CsCuZrSe$_3$ (Cmcm) was studied in HSE06, where its calculated energy band gap equals 1.0 eV. Ag2CdSnTe4 (I-4) was studied in HSE06, where its calculated energy band gap equals 0.8 eV. Within r2SCANh, Hg$_2$Ge$_2$AsP$_3$ (C2) is found to have a calculated energy band gap of 0.6 eV. Cu$_2$MgSiSeS$_3$ (Cm) was studied in HSE06, where its calculated energy band gap equals 2.7 eV. Within HSE06, AgMg$_2$AlS$_4$ (I-42m) is found to have a calculated energy band gap of 3.5 eV. Ba$_{11}$(CN$_2$)$_2$N$_6$ (P4$_2$/mnm) was studied in HSE06, where its calculated energy band gap equals 1.2 eV. pyrochlore Y$_2$Ge$_2$O$_7$ (Fd-3m) was studied in HSE06, where its calculated energy band gap equals 5.2 eV. Cd2Sn2As3P (C2) was studied in HSE06, where its calculated energy band gap equals 0.5 eV.